Simulation summary

ZnC [P63/mmc], gallium incorporated on the zinc sublattice, 25% Ga-doped; r2SCAN+D3(BJ); density of states within about 0.4 eV of the Fermi level: 0.149 states/eV per atom
Ba2Mg3In4Al [C222]; HSE06 hybrid DFT; density of states within about 0.4 eV of the Fermi level: 0.381 states/eV per atom
Pt2AuCu5 [I4/mmm], zinc incorporated on the copper sublattice (next to 8 Cu and 4 Pt), 1 in every 20 substituted; DFT (PBEsol); density of states within about 0.4 eV of the Fermi level: 0.409 states/eV per atom
Co6BSi2 [P-62m], neutral interstitial boron, supercell size: 27 atoms; OFR2; density of states within about 0.4 eV of the Fermi level: 0.899 states/eV per atom; spin polarisation near the Fermi level: -46.13 %; net spin moment of the cell: 14.43 μB; largest spin moment on one atom: 1.022 μB